Calculated properties

## CaIn2O2 (space group Cm)
r2SCAN results
heat of formation: -1.81 eV/atom

## ScCr2Co (space group Pmma, No. 51), spin-unpolarized
r2SCAN results
density: 6.67 g/cm3
atomisation energy per atom: 3.84 eV/atom
DOS at EF: 0.555 per eV per atom

## δ-rubidium lead iodide
r2SCAN+rVV10 results
volume per atom: 44.0 Å3/atom

## Pd4Te3 (space group I-43d, No. 220)
r2SCAN results
volume per atom: 20.1 Å3/atom

## TaRh3Si (space group Cmmm, No. 65)
r2SCAN results
density: 12.20 g/cm3
decomposition energy (negative if stable): 167 meV per atom
atomisation energy per atom: 6.39 eV/atom
DOS at EF: 0.33 per eV per atom

## WNiRu (space group P-6m2, No. 187)
r2SCAN results
heat of formation: -0.06 eV/atom

## Fe3Co2Al3 (space group R3m, No. 160)
r2SCAN results
highest magnetic moment on any atom: 2.89 μ_B
μ0M: 0.00 T
abs((N_↑ − N_↓)/(N_↑ + N_↓)) at EF: 0.00 %
energy advantage of parallel spin alignment over the best alternative arrangement: -27 meV per magnetic atom

## Sc2SbTe5 (space group C2/m, No. 12)
PET-MAD, harmonic, on a structure that the potential relaxed and DFT didn't results
lowest zone-center optical phonon frequency (MLIP, imaginary shown as negative): 28 1/cm
maximum phonon frequency at Γ from a machine-learned interatomic potential (no NAC): 234 1/cm
lowest cell-doubling zone-boundary phonon frequency (MLIP, imaginary modes shown as negative): 14 1/cm
wavenumber of the largest imaginary mode from a machine-learned force field (written as negative, 0 if absent): 0 1/cm
highest phonon frequency from a machine-learned interatomic potential: 237 1/cm
mean phonon frequency ⟨ω⟩ (MLIP): 112 1/cm

## TaSiO4 (space group Pmma, No. 51)
r2SCAN results
net spin moment: 0.00 μB per atom

## LaYHfSe5 (space group P4/nmm)
r2SCAN+rVV10 results
net spin moment: 0.00 μB per atom

## Fe3NS2 (space group P1, No. 1)
r2SCAN results
volume per atom: 15.5 Å3/atom

## NiBO2 (space group I-42d, No. 122)
HSE06 results
calculated direct band gap: 2.22 eV
density: 5.31 g/cm3

## BiP2O6F (space group P4_2/mcm, No. 132)
r2SCAN+rVV10 results
volume per atom: 14.8 Å3/atom

## BaTi2Se5 (space group P-3m1)
r2SCAN+rVV10 results
volume per atom: 24.5 Å3/atom

## SrCaLu2O5 (space group Cmc2_1, No. 36)
r2SCAN results
volume per atom: 14.2 Å3/atom

## FeSi2P3 (space group Imm2, No. 44), (001)-oriented surface
PBEsol results
specific surface energy: 0.68 J/m2